Calculations on Ba3Nb2O8 (01-12) with a Nb (100) overlayer with r2SCAN+rVV10 with HSE06 band edges (remark: this method failed a lab check: a barrier's change between two metals on one substrate) yield an n-type SBH of 1.67 eV and a p-type SBH of 4.52 eV. With r2SCAN+rVV10 with HSE06 band edges, we obtain for I-42m Cu2ZnGeSe4(101) on P63/mmc WS2(0001) a hole barrier from Cu2ZnGeSe4 into WS2 of -0.284 eV and an electron barrier from WS2 into Cu2ZnGeSe4 of -0.993 eV. Calculations on BaMg2Sb2 (10-11) with a V5Si3 (100) overlayer with r2SCAN+rVV10 yield a minimum distance across the interface d_min of 2.67 Å and an interface dipole barrier of 0.698 eV. With r2SCAN+rVV10, we obtain for MgGeP2 (100) with an Al (110) overlayer, coincidence cell 3 (remark: this method failed a lab check: work of separation) a W_sep of 1.41 J m⁻². Calculations on SnS2 (0001) with a ZnO (0001)A overlayer with r2SCAN+rVV10 yield a W_sep of 0.534 J m⁻², a minimum distance across the interface d_min of 1.59 Å and an interface dipole barrier of -0.665 eV. With r2SCAN+rVV10 with HSE06 band edges, we obtain for AlF3 (10-14) on a Si (110) substrate a hole barrier from AlF3 into Si of -7.09 eV and an electron barrier from Si into AlF3 of 2.54 eV. Calculations on ZrSe2 (0001) with a CaSc2O4 (001) overlayer with r2SCAN+rVV10 yield a W_sep of 0.401 J m⁻², a minimum distance across the interface d_min of 2.82 Å and an interface dipole barrier of -0.213 eV. Calculations on CoPt (101) with a ZrMo2 (111) overlayer with r2SCAN+rVV10 yield a W_sep of 4.92 J m⁻², a minimum distance across the interface d_min of 2.62 Å and a work function difference (ZrMo2 minus CoPt) of -0.345 eV. With r2SCAN+rVV10, we obtain for the CuPd (110)/TaN-terminated tungsten carbide-structured TaN (10−11) interface a W_sep of 3.20 J m⁻², an adhesion work (no more than twice the surface energy of the metal) of 3.20 J m⁻², a contact angle θ of 50.0 ° and an interfacial distance of 2.12 Å. With r2SCAN+rVV10 with HSE06 band edges, we obtain for RuAs2 (101) on a BaO (100) substrate a hole barrier from RuAs2 into BaO of 1.92 eV and an electron barrier from BaO into RuAs2 of -0.312 eV. Calculations on the Ta/Si (111) interface with DFT (r2SCAN) yield an areal energy density of the interface of 0.194 J m⁻². Calculations on Cmc21 WP2(010) on P-3m1 BaMg2P2(10-11), fit 2 with r2SCAN+rVV10 with HSE06 band edges (remark: this method failed a lab check: a barrier's change between two metals on one substrate) yield an n-type SBH of 1.17 eV and a p-type SBH of 0.591 eV. Calculations on tetragonal PbTiO3 (210) with a PtGeSe (010) overlayer with r2SCAN+rVV10 yield a minimum distance across the interface d_min of 2.18 Å and an interface dipole barrier of 0.418 eV. Calculations on C2/m CuAl(001) on Pmn21 Ag3PS4(010) with r2SCAN+rVV10 with HSE06 band edges (remark: this method failed a lab check: a barrier's change between two metals on one substrate) yield an n-type SBH of 1.52 eV and a p-type SBH of 0.772 eV. With r2SCAN+rVV10, we obtain for Ta (110) with a Pd (111) overlayer a W_sep of 5.53 J m⁻², a minimum distance across the interface d_min of 2.46 Å and a work function difference (Pd minus Ta) of 0.408 eV. Calculations on Fm-3m SnF3(111) on P21/c Ba2TiO4(010) with r2SCAN+rVV10 yield a W_sep of 1.21 J m⁻², a minimum distance across the interface d_min of 2.08 Å and an interface dipole barrier of 1.76 eV. Calculations on the interface between a-AlPO4 and GaN with r2SCAN with hybrid band edges (remark: a learned potential made the glass) yield a hole barrier from GaN into AlPO4 of 1.83 eV. With r2SCAN+rVV10, we obtain for Im-3m Li(100) on Pbam Y4C5(100) a W_sep of 1.54 J m⁻², a minimum distance across the interface d_min of 2.19 Å and a work function difference (Li minus Y4C5) of -0.416 eV. Calculations on HfTe2 (0001) with a Ni3N (0001) overlayer with r2SCAN+rVV10 yield a W_sep of 1.42 J m⁻², a minimum distance across the interface d_min of 2.42 Å and a work function difference (Ni3N minus HfTe2) of 0.433 eV. Calculations on C2/c Bi2Se3O10(11-1) on I-42d CuInTe2(110) with r2SCAN+rVV10 yield a W_sep of 0.411 J m⁻², a minimum distance across the interface d_min of 2.07 Å and an interface dipole barrier of 0.678 eV. With DFT (r2SCAN), we obtain for AlAsO4 in P3121 a calculated VBM–CBM gap of 5.0 eV. With r2SCAN+rVV10, we obtain for NaInSe2 (01-12) with an Y3Ge4 (001) overlayer a minimum distance across the interface d_min of 2.72 Å and an interface dipole barrier of -2.05 eV. With r2SCAN+rVV10, we obtain for ZnTe (100) with a CsBr (100) overlayer, coincidence cell 2 a W_sep of 0.847 J m⁻², a minimum distance across the interface d_min of 2.66 Å and an interface dipole barrier of -0.711 eV. Calculations on Ti2C (110) with a Ni (110) overlayer with r2SCAN+rVV10 yield a W_sep of 4.11 J m⁻², a minimum distance across the interface d_min of 2.21 Å and a work function difference (Ni minus Ti2C) of 0.720 eV. With r2SCAN+rVV10, we obtain for Sb2Te3 (0001) with an YB2 (10-10) overlayer (remark: this method failed a lab check: work of separation) a W_sep of 1.78 J m⁻². With HSE06 with r2SCAN's spin-orbit shift, we obtain for HfSe3 on PtS2 a calculated band gap E_g of PtS2 of 2.62 eV and a calculated band gap E_g of HfSe3 of 1.05 eV. With r2SCAN+rVV10, we obtain for NaCl (100) with a Bi4Te3 (10-11) overlayer a W_sep of 0.137 J m⁻², a minimum distance across the interface d_min of 3.17 Å and an interface dipole barrier of 0.215 eV. Calculations on rhombohedral BaTiO3 (11-20) with an AlF3 (10-14) overlayer with r2SCAN+rVV10 yield a W_sep of 1.71 J m⁻², a minimum distance across the interface d_min of 1.83 Å and an interface dipole barrier of 4.31 eV. With r2SCAN+rVV10, we obtain for rhombohedral Al2O3 (0001) with a Ru5Si3 (100) overlayer a minimum distance across the interface d_min of 1.85 Å and an interface dipole barrier of 0.743 eV. Calculations on P4/nmm LaOF(101) on I41/amd CaCrO4(100) with r2SCAN+rVV10 yield a W_sep of 0.672 J m⁻², a minimum distance across the interface d_min of 2.25 Å and an interface dipole barrier of -0.537 eV. Calculations on RbTmO2 (0001) with an YSe (100) overlayer with r2SCAN+rVV10 (remark: this method failed a lab check: work of separation) yield a W_sep of 0.212 J m⁻². Calculations on Fe5Ni4 in I4/mmm with DFT (r2SCAN) yield a magnetization M of 1.9 μB/atom.